Q: What does r2SCAN give for LaScAg2F8 (I4/mmm)?
A: The volume is 14.2 Å³ per atom.

Q: What does PBEsol give for WMo2Mn (F-43m)?
A: The volume is 14.2 Å³ per atom.

Q: What does HSE06 give for Y2NiAg (Amm2)?
A: The volume is 22.6 Å³ per atom.

Task: estimate the r2SCAN0+SOC result for K2WO2F4 (C2/m).
Answer: volume 14.9 Å³ per atom